OH-terminated α-Al2O3(0001) with 15.3 bridging OH nm⁻², band of the wag of SiH2 bonded to Cl and O (mixed with the scissor of SiH2 bonded to Cl and O; bend of OH bonded to two Al; one mode per cell) at the reacting site after the step O-H* + SiH2Cl2 → O-SiH2Cl* + HCl, 1.4 nm² supercell by r2SCAN+rVV10 (remark: the product may have lower forms) -> contribution of the assigned motion to the band 45 %
α-cristobalite SiO2(101) slab bearing 4.9 single silanols (≡Si-OH) per square nanometer of surface, band of the skeletal bend at Mo bonded to five C and O (mixed with the skeletal bend at C bonded to Mo and O; one mode per cell) at the reacting site after the step Mo(CO)6 → Mo(CO)5* + CO, 1.6 nm² supercell by r2SCAN+rVV10 (remark: the product may have lower forms) -> contribution of the assigned motion to the band 49 %
OH-terminated amorphous HfO2 (6.7 OH nm⁻²), band of the antisymmetric Hf-O stretch of OH bonded to two Hf (one mode per cell), 1.2 nm² supercell by r2SCAN+rVV10 (remark: one small patch, and a learned potential made the glass; less sure, as it couples to atoms that were held) -> contribution of the assigned motion to the band 71 %
(10-10) face of AlN whose topmost Al atoms each carry one NH2 and whose topmost N atoms each carry one H, band of the rock of CH3 bonded to N (mixed with the Hf-N stretch of N bonded to two C and Hf; the 3rd highest in wavenumber of 3 such; one mode per cell) at the reacting site after the step N-H* + Hf(NMe2)4 → N-Hf(NMe2)3* + HNMe2, 0.9 nm² supercell by r2SCAN+rVV10 (remark: noisy force constants; the product may have lower forms) -> contribution of the assigned motion to the band 41 %
(2×1)-reconstructed Si(100) surface with each dimer capped by one NH2 and one H and all NH2 on the same side of the row, band of the rock of CH3 bonded to Si (the 2nd highest in wavenumber of 3 such; 2 modes per cell) at the reacting site after the step N-H* + SiMe3(NMe2) → N-SiMe3* + HNMe2, 1.2 nm² supercell by r2SCAN+rVV10 (remark: the product may have lower forms) -> contribution of the assigned motion to the band 70 %
Ru(0001) with no preadsorbed species, band of the bend of CH bonded to two C and Ru (mixed with the C-C stretch of CH bonded to two C and Ru; the highest in wavenumber of 7 such; one mode per cell) at the reacting site after the step aniline → NHPh* + H* (aniline dissociates at a bond to H), 1.0 nm² supercell by r2SCAN+rVV10 (remark: the product may have lower forms) -> contribution of the assigned motion to the band 59 %
(0001) surface of GaN with three quarters of the outermost gallium atoms bonded to OH and the remainder to H2O, band of the torsion of OH bonded to Ga (the 2nd highest in wavenumber of 4 such; 2 modes per cell), 1.0 nm² supercell by r2SCAN+rVV10 (remark: the slab has an unscreened polarization field) -> contribution of the assigned motion to the band 74 %
H-terminated Si0.5Ge0.5(100)-(2×1) (one H per dimer atom), band of the bend of SiH bonded to three Ge (one mode per cell), 1.2 nm² supercell by r2SCAN+rVV10 (remark: one random arrangement of the alloy) -> contribution of the assigned motion to the band 71 %
(2×1)-reconstructed Ge(100) surface with each dimer capped by one OH and one H and all OH on the same side of the row, band of the wag of CH2 bonded to C and N (mixed with the umbrella of CH3 bonded to C; 3 modes per cell) at the reacting site after the step O-H* + Hf(NEtMe)4 → O-Hf(NEtMe)3* + HNEtMe, 1.3 nm² supercell by r2SCAN+rVV10 (remark: the product may have lower forms) -> contribution of the assigned motion to the band 51 %
bare Cu(111), band of the bend of NH bonded to C and two Cu (the 3rd highest in wavenumber of 4 such; one mode per cell) at the reacting site after the step aniline → NHPh* + H* (aniline dissociates at a bond to H), 0.9 nm² cell by r2SCAN+rVV10 (remark: the product may have lower forms) -> contribution of the assigned motion to the band 49 %
β-Si3N4(0001) with 6.0 NH2 and 6.0 NH per nm², band of the antisymmetric deformation of CH3 bonded to Si (2 modes per cell) at the reacting site after the step N-H* + SiMe2(NMe2)2 → N-SiMe(NMe2)2* + CH4, 1.5 nm² cell by r2SCAN+rVV10 (remark: the product may have lower forms) -> contribution of the assigned motion to the band 73 %
clean AlAs(110), band of the skeletal bend at C bonded to As and three C (mixed with the rock of CH3 bonded to C; the 3rd highest in wavenumber of 3 such; 2 modes per cell) at the reacting site after the step AsH2C(CH3)3(g) → AsHC(CH3)3* + H* (at two bonded surface atoms (bare Al and bare As)), 1.4 nm² supercell by r2SCAN+rVV10 (remark: the product may have lower forms) -> contribution of the assigned motion to the band 66 %
Mo(110) with no preadsorbed species, band of the rock of CH3 bonded to C (mixed with the C-C stretch of CH3 bonded to C; the lower in wavenumber of 2 such; one mode per cell) at the reacting site after the step EtSH → SEt* + H* (EtSH dissociates at a bond to H), 1.1 nm² supercell by r2SCAN+rVV10 (remark: the product may have lower forms) -> contribution of the assigned motion to the band 56 %